With r2SCAN, we obtain for the (101) surface plane of PbU [I41/amd] (outermost layer Pb, subsurface U) a moment within spheres of topmost atoms (U) of 2.90 μB. With HSE06, we obtain for Ca_{Ga} in Ga2Ca3P4 [C2/c] a transition level above valence band (0/-1) of 0.01 eV and a transition level below conduction band (0/-1) of 1.67 eV. Calculations on Si_{S} in tetragonal SiS2 with HSE06 (remark: further charges may be stable) yield a transition level above valence band (+4/+2) of 0.45 eV, a transition level below conduction band (+4/+2) of 3.75 eV, a transition level above valence band (+2/+1) of 1.10 eV, a transition level below conduction band (+2/+1) of 3.10 eV, a transition level above valence band (+1/0) of 1.47 eV and a transition level below conduction band (+1/0) of 2.73 eV. Calculations on Sn_{As} in As2Se3 [P-1] (site 2i at 0.06 0.13 0.16, in the growth that favours it most) with r²SCAN+rVV10 with HSE06 band edges yield a formation energy with Fermi level in mid gap of 0.62 eV. With DD-RSH-CAM, we obtain for V_{O} in Ge3O4 [P42/mbc] (site 8g at 0.33 0.83 0.25) (remark: further charges may be stable) a transition level above valence band (-1/-2) of 2.68 eV and a transition level below conduction band (-1/-2) of 1.19 eV. With r²SCAN+rVV10, we obtain for ScAsS3 [Pnma] an energy above hull of 48 meV/atom, a cohesive energy of 4.45 eV/atom and a density of 3.23 g/cm³. Calculations on Cu_{Ge} in monoclinic Cu2GeS3 with r²SCAN with HSE06 band edges (remark: further charges may be stable) yield a unpaired electrons (charge 0) of 1, a unpaired electrons (charge -1) of 2 and a unpaired electrons (charge -2) of 1. Calculations on Nb on Hf's site in SrCa3Hf4O12 [Pm] (site 2c at 0.49 0.25 0.96) with HSE06 yield a transition level above valence band (+1/0) of 4.28 eV, a transition level below conduction band (+1/0) of 1.79 eV, a transition level above valence band (0/-1) of 4.89 eV, a transition level below conduction band (0/-1) of 1.18 eV, a transition level above valence band (-1/-2) of 5.61 eV and a transition level below conduction band (-1/-2) of 0.46 eV. With RPA+ on r²SCAN's orbitals, we obtain for B_{i} migration in YF3 (orthorhombic, q = +3) (remark: this method missed its lab check) a migration barrier (along [0 1 0]) of 1.29 eV. With r²SCAN with HSE06 band edges, we obtain for La_{Sr} in SrBa2TeO6 [R-3] (in the growth that favours it most) a formation energy with Fermi level at valence band top (charge +1) of -3.06 eV and a formation energy with Fermi level at valence band top (charge -1) of 5.76 eV. With HSE06, we obtain for Ag on Zn's site in AgZn2AlSe4 [I-42m] (remark: further charges may be stable) a transition level above valence band (0/-1) of 0.49 eV and a transition level below conduction band (0/-1) of 1.72 eV. With HSE06, we obtain for a nearest-neighbor V_{Ga}–Be_{Ga} pair in CuAu-I ordered GaInAs2 [P-4m2] (an ordered alloy) (remark: Be_Ga–v_Ga(-1) can rearrange into a lower defect; Be_Ga–v_Ga can rearrange into a lower defect) a transition level above valence band (-1/-2) of 0.24 eV and a transition level below conduction band (-1/-2) of 0.39 eV. With r2SCAN, we obtain for neutral V_{Sr} in ZnPt3Sr2Si4 [P-4m2] (Sr-rich) a unrelaxed formation energy of 4.02 eV and a change of net moment of 0.0 μB. Calculations on the (100) surface plane of Ca5As3O12F [P-1] (outermost layer half a layer of Ca, subsurface O, from the bulk band edges) with HSE06 yield an ionization potential of 7.6 eV. Calculations on a nearest-neighbor F_{i}–V_{Si} pair in 4H-SiC with HSE06 (remark: v_Si–F_i can rearrange into a lower defect; v_Si can rearrange into a lower defect) yield a binding energy (positive if they attract) (v_Si(-1) + F_i(+1) → v_Si–F_i(0)) of 4.66 eV, a binding energy (positive if they attract) (v_Si(0) + F_i(-1) → v_Si–F_i(-1)) of 3.36 eV, a binding energy (positive if they attract) (v_Si(-1) + F_i(-1) → v_Si–F_i(-2)) of 2.20 eV and a binding energy (positive if they attract) (v_Si(-2) + F_i(-1) → v_Si–F_i(-3)) of 1.72 eV. Calculations on V_{Zn} in SnZnCu2S4 [I-4] (in the growth that favours it most) with r²SCAN with HSE06 band edges (remark: further charges may be stable) yield a formation energy with Fermi level at valence band top (charge 0) of 2.15 eV, a formation energy with Fermi level at valence band top (charge -1) of 2.27 eV and a formation energy with Fermi level at valence band top (charge -2) of 2.63 eV. Calculations on O_{i} in Bi2O3 [P21/c] (in the growth that favours it most) with r²SCAN with HSE06 band edges (remark: further charges may be stable) yield a formation energy with Fermi level at valence band top (charge 0) of 1.53 eV and a formation energy with Fermi level at valence band top (charge -2) of 3.70 eV. Calculations on Sb_{Ge} in scheelite-type ZrGeO4 with HSE06 yield a transition level above valence band (+1/-1) of 4.17 eV and a transition level below conduction band (+1/-1) of 1.60 eV. With r²SCAN with HSE06 band edges, we obtain for La on Ca's site in CaSc2O4 [Fd-3m] (remark: further charges may be stable) a unpaired electrons (charge +1) of 0.00 and a unpaired electrons (charge 0) of 1. With r²SCAN+rVV10, we obtain for MnS2 [R-3m] a formation energy of -0.8 eV per atom. When MnS2 (Pa-3) is measured, the formation enthalpy is -53.5 kcal/mol (298 K). Calculations on the (150) surface plane of Fe2TlS2 [Cmcm] (outermost layer S, subsurface TlFe2) with r2SCAN yield a work function of 4.0 eV. With r2SCAN, we obtain for the (310) surface plane of GaTi8C4 [I4/m] (outermost layer Ti, subsurface Ti) a work function of 3.7 eV. With r2SCAN, we obtain for the (010) surface plane of SrB2O4 [Pbcn] (outermost layer 2 O, subsurface 2 B) an outer atoms move out from slab middle (O) of -0.08 Å. Calculations on N vacancy in CuAu-ordered GaAlN2 [P-4m2] with HSE06 yield a transition level above valence band (+3/+2) of 0.47 eV, a transition level below conduction band (+3/+2) of 3.70 eV, a transition level above valence band (+2/+1) of 0.59 eV, a transition level below conduction band (+2/+1) of 3.58 eV, a transition level above valence band (+1/0) of 3.57 eV and a transition level below conduction band (+1/0) of 0.60 eV.